r2SCAN meta-GGA run on Mn2TiS4 (space group Imma) finished: spin polarisation at Fermi level = 95 %